Calculated properties

formula	symmetry	system	theory	a [angstrom]	lattice parameter b [angstrom]	lattice parameter c [angstrom]	average nearest-neighbor distance at the 7-coordinate dopant site [angstrom]	ΔV/V (per-atom volumes) [%]
Y2C3N6	C2/m	Sm substituting for Y, 1 in 6	DFT (PBEsol)	14.20	3.767	5.225	2.472	1.275